{"formula": "In1 K1 Te2", "sg": "#140", "xc": "HSEsol", "theoretical Eg [eV]": 1.63}